First-principles data

| Formula | Case | Theory | Remark | Result |
|---|---|---|---|---|
| amorphous Ta$_2$O$_5$ with 4.7 OH/nm² | reaction O-H* + Hf(MeCp)2Me2 → O-Hf(MeCp)2Me* + CH4 (Hf(MeCp)2Me2 = dimethylbis(methylcyclopentadienyl)hafnium), 1.27 nm² cell, gas at 10 Pa | transition-state theory on rev-vdW-DF2//r2SCAN+rVV10 | not checked against measurements; one patch of a glass that a learned potential made; the slab has a lower form | Arrhenius activation energy of desorption of the gaseous product (250 °C) 0.11 eV; log10 of the rate constant of desorption of the gaseous product in s⁻¹ (250 °C) 12.1 |
| methylated amorphous SiO$_2$ as a model for SiOCH, with 2.8 Si–CH$_3$ nm⁻² and 1.4 OH nm⁻² | reaction O-H* + SiMe3Cl → O-SiMe3* + HCl (SiMe3Cl = chlorotrimethylsilane), 1.45 nm² cell, gas at 10 Pa | transition-state theory on optB88-vdW//r2SCAN+rVV10 | not checked against measurements; one patch of a glass that a learned potential made; the slab may have a lower form | Arrhenius activation energy of desorption of the gaseous product (250 °C) 0.33 eV; log10 of the rate constant of desorption of the gaseous product in s⁻¹ (250 °C) 11.7 |
| amorphous HfO$_2$ with 6.7 OH/nm² | reaction O-H* + EtI → O-C2H5* + HI (EtI = iodoethane), 1.19 nm² cell, gas at 10 Pa | transition-state theory on r2SCAN+rVV10 | not checked against measurements; one patch of a glass that a learned potential made | Arrhenius activation energy of desorption of the gaseous product (250 °C) 0.39 eV; log10 of the prefactor of desorption of the gaseous product in s⁻¹ (250 °C) 15.1; log10 of the rate constant of desorption of the gaseous product in s⁻¹ (250 °C) 11.4 |
| hydroxylated monoclinic ZrO$_2$($\bar{1}$11) with 4.5 bridging OH nm⁻² | reaction O-H* + SiMe3(NMe2) → O-SiMe3* + HNMe2 (SiMe3(NMe2) = (dimethylamino)trimethylsilane), 1.33 nm² cell, gas at 10 Pa | transition-state theory on ωB97M-V//r2SCAN+rVV10 | not checked against measurements | Arrhenius activation energy of desorption of the gaseous product (250 °C) 0.38 eV; log10 of the rate constant of desorption of the gaseous product in s⁻¹ (250 °C) 12.3 |
| bare Mo(110) | reaction [C5H4N]* + Mo(CO)6 → [C5H4N]Mo(CO)5* + CO at a full inhibitor layer of pyridine (bound by pyridine → C5H4N* + ½ H2; 4.6 per nm²), 1.54 nm² cell, gas at 10 Pa | transition-state theory on r2SCAN+rVV10 | not checked against measurements; with estimated vibrations | Arrhenius activation energy of desorption of the gaseous product (250 °C) 0.86 eV; log10 of the prefactor of desorption of the gaseous product in s⁻¹ (250 °C) 19.0; log10 of the rate constant of desorption of the gaseous product in s⁻¹ (250 °C) 10.7 |
| NH$_2$/NH-terminated amorphous Si$_3$N$_4$ (4.3 NH$_2$/nm², 4.3 NH/nm²) | reaction C5H7O2* + H2 → Hacac + H* at a full inhibitor layer of acetylacetone (enol) (bound by Hacac + NH2* → C5H7O2* + NH3; 3.4 per nm²), 1.16 nm² cell, gas at 10 Pa | transition-state theory on ωB97M-V//r2SCAN+rVV10 | r2SCAN+rVV10 missed its lab check on layers' densities and losses; its edge-sharing tetrahedra may be unusually reactive; one patch of a glass that a learned potential made; the slab has a lower form | Arrhenius activation energy of desorption of the gaseous product (250 °C) 0.67 eV; log10 of the rate constant of desorption of the gaseous product in s⁻¹ (250 °C) 10.7 |
| amorphous Si$_2$N$_2$O surface terminated with 1.7 NH$_2$, 3.4 OH and 3.4 NH groups per nm² | reaction Ru(tmm)(CO)3 → Ru(tmm)(CO)2* + CO (Ru(tmm)(CO)3 = tricarbonyl(trimethylenemethane)ruthenium) at a full inhibitor layer of (dimethylamino)trimethylsilane (bound by SiMe3(NMe2) + H* → SiC3H9* + C2H7N; 2.5 per nm²), 1.18 nm² cell, gas at 10 Pa | transition-state theory on HSE06-D3(BJ)//r2SCAN+rVV10 | not checked against measurements; a spectator ligand has slipped on or left its metal; its edge-sharing tetrahedra may be unusually reactive; one patch of a glass that a learned potential made; the slab has a lower form; with estimated vibrations | Arrhenius activation energy of desorption of the gaseous product (250 °C) 0.11 eV; log10 of the rate constant of desorption of the gaseous product in s⁻¹ (250 °C) 12.3 |
| H-terminated Si(110) (one H per top-layer Si atom) | reaction Si-H* + Si2H6 → Si-SiH3* + SiH4, 1.25 nm² cell, gas at 10 Pa | transition-state theory on optB88-vdW//r2SCAN+rVV10 | not checked against measurements | Arrhenius activation energy of desorption of the gaseous product (250 °C) 0.12 eV; log10 of the rate constant of desorption of the gaseous product in s⁻¹ (250 °C) 12.1 |
| amorphous Al$_2$O$_3$ with 7.2 OH/nm² | reaction O-H* + Si(nPr)Cl3 → O-Si(nPr)Cl2* + HCl (Si(nPr)Cl3 = trichloro(propyl)silane), 1.11 nm² cell, gas at 10 Pa | transition-state theory on HSE06-D3(BJ)//r2SCAN+rVV10 | not checked against measurements; one patch of a glass that a learned potential made; other bonds change too; the slab has a lower form | Arrhenius activation energy of desorption of the gaseous product (250 °C) 0.42 eV; log10 of the rate constant of desorption of the gaseous product in s⁻¹ (250 °C) 11.1 |
| clean Ru(0001) | reaction [C4H7O]* + Ru(tmm)(CO)3 → [C4H7O]Ru(tmm)(CO)2* + CO (Ru(tmm)(CO)3 = tricarbonyl(trimethylenemethane)ruthenium) at a full inhibitor layer of butanal (bound by butanal → C4H7O* + ½ H2; 3.8 per nm²), less one molecule per cell,, 1.57 nm² cell, gas at 10 Pa | transition-state theory on rev-vdW-DF2//r2SCAN+rVV10 | not checked against measurements; the separated products may be too high; with estimated vibrations | Arrhenius activation energy of desorption of the gaseous product (250 °C) 1.01 eV; log10 of the rate constant of desorption of the gaseous product in s⁻¹ (250 °C) 4.9 |
| TiN(111) with a full monolayer of O at the next-layer N lattice sites and 1/3 ML H bonded to O | reaction O-H* + Si(nPr)(OMe)3 → O-Si(nPr)(OMe)2* + MeOH (Si(nPr)(OMe)3 = trimethoxy(propyl)silane), 0.93 nm² cell, gas at 10 Pa | transition-state theory on optB88-vdW//r2SCAN+rVV10 | not checked against measurements | Arrhenius activation energy of desorption of the gaseous product (250 °C) 0.57 eV; log10 of the rate constant of desorption of the gaseous product in s⁻¹ (250 °C) 10.0 |
| OH-terminated a-WO$_3$ (4.1 OH/nm²) as a model for tungsten native oxide | reaction O-H* + HfI4 → O-HfI3* + HI, 1.46 nm² cell, gas at 10 Pa | transition-state theory on HSE06-D3(BJ)//r2SCAN+rVV10 | not checked against measurements; one patch of a glass that a learned potential made | Arrhenius activation energy of desorption of the gaseous product (250 °C) 0.42 eV; log10 of the rate constant of desorption of the gaseous product in s⁻¹ (250 °C) 10.5 |
| amorphous InGaZnO4 with 6.9 OH per nm² | reaction [C6H6N]* + HfCl4 → Cl* + [C6H6N]HfCl3 at a full inhibitor layer of aniline (bound by aniline + OH* → C6H6N* + H2O; 4.3 per nm²), less one molecule per cell,, 1.16 nm² cell, gas at 10 Pa | transition-state theory on rev-vdW-DF2//r2SCAN+rVV10 | not checked against measurements; one patch of a glass that a learned potential made; the separated products may be too high; the slab has a lower form; with estimated vibrations | Arrhenius activation energy of desorption of the gaseous product (250 °C) 0.78 eV; log10 of the rate constant of desorption of the gaseous product in s⁻¹ (250 °C) 13.0 |